Simulation summary

[RPA@r2SCAN] trigonal Li2TiF6 (P-31m, no. 162): E_f = -3.36 eV per atom
[LDA] monoclinic Ag3CuIn2 (Pm, no. 6): E_f = -0.03 eV per atom
[HSE06] tetragonal PdCuMg2 (P4/mmm, no. 123): E_f = -0.49 eV per atom
[PBEsol] rhombohedral Cu8SF6 (R-3, no. 148): E_f = -0.79 eV per atom